Calculated properties

* Ca2Ir2In3Ge (Cm, No. 8): DFT (r2SCAN) maximum ρλ over the transport axes 30.7 ×10⁻¹⁶ Ω m²
* Ba3Au4Al4 (Cmcm, No. 63): DFT (r2SCAN) maximum ρλ over the transport axes 37.0 ×10⁻¹⁶ Ω m²
* Nb7Ni6 (R-3m): DFT (r2SCAN) maximum ρλ over the transport axes 16.0 ×10⁻¹⁶ Ω m², spin polarization of the current 2 %
* YV2Ir2 (I4/mmm, No. 139): DFT (r2SCAN) maximum ρλ over the transport axes 31.3 ×10⁻¹⁶ Ω m²
* Hf4GaC2Sb (P-6m2, No. 187): DFT (r2SCAN) maximum ρλ over the transport axes 45.0 ×10⁻¹⁶ Ω m²
* La5Si5I3 (C2/m, No. 12): r²SCAN+rVV10 maximum ρλ over the transport axes 353 ×10⁻¹⁶ Ω m²
* Ba2Pd4Bi3Sb (P-4m2, No. 115): r²SCAN+rVV10 maximum ρλ over the transport axes 68.2 ×10⁻¹⁶ Ω m²
* BaSc2Bi2O (P4/mmm): r²SCAN+rVV10 maximum ρλ over the transport axes 94.6 ×10⁻¹⁶ Ω m²
* Zr2Ti4Ga3C3 (C2/c): DFT (r2SCAN) maximum ρλ over the transport axes 74.8 ×10⁻¹⁶ Ω m²
* CaYMn2O6 (Pmc21, No. 26): r²SCAN+U maximum ρλ over the transport axes 40.6 ×10⁻¹⁶ Ω m², spin polarization of the current 100 %
* ScHf2TaCo8 (R3m, No. 160): DFT (r2SCAN) maximum ρλ over the transport axes 22.3 ×10⁻¹⁶ Ω m², spin polarization of the current 43 %
* InZr2S4 (P2/m): r²SCAN+rVV10 maximum ρλ over the transport axes 110 ×10⁻¹⁶ Ω m²
* ScV2Pt9 (P4/mmm, No. 123): DFT (r2SCAN) maximum ρλ over the transport axes 18.0 ×10⁻¹⁶ Ω m², spin polarization of the current -8 %
* Na3CeSn2S6 (C2/m, No. 12): DFT (r2SCAN) maximum ρλ over the transport axes 309 ×10⁻¹⁶ Ω m², spin polarization of the current -65 %
* Ni5AlSb (P4/mmm, No. 123): DFT (r2SCAN) maximum ρλ over the transport axes 26.0 ×10⁻¹⁶ Ω m²
* Sc4AuC2 (Cmcm, No. 63): DFT (r2SCAN) maximum ρλ over the transport axes 62.3 ×10⁻¹⁶ Ω m²
* OsCl4F2 (P-1, No. 2): r²SCAN+rVV10 maximum ρλ over the transport axes 133 ×10⁻¹⁶ Ω m², spin polarization of the current 100 %
* HfPd4Pt3 (Immm): DFT (r2SCAN) maximum ρλ over the transport axes 20.7 ×10⁻¹⁶ Ω m²
* CaLuNi2Al4 (Amm2, No. 38): DFT (r2SCAN) maximum ρλ over the transport axes 20.0 ×10⁻¹⁶ Ω m²
* LuFe4Al8 (I4/mmm, No. 139): DFT (r2SCAN) maximum ρλ over the transport axes 26.6 ×10⁻¹⁶ Ω m², spin polarization of the current 15 %
* Pd3Au4Al4 (Immm, No. 71): DFT (r2SCAN) maximum ρλ over the transport axes 17.2 ×10⁻¹⁶ Ω m²
* Ca5MgZn6 (Immm): DFT (r2SCAN) maximum ρλ over the transport axes 16.7 ×10⁻¹⁶ Ω m²
* Ca2Au2InGa3 (Cm, No. 8): DFT (r2SCAN) maximum ρλ over the transport axes 26.6 ×10⁻¹⁶ Ω m²
* VMnNiPt (Pmmm, No. 47): DFT (r2SCAN) maximum ρλ over the transport axes 17.1 ×10⁻¹⁶ Ω m², spin polarization of the current -39 %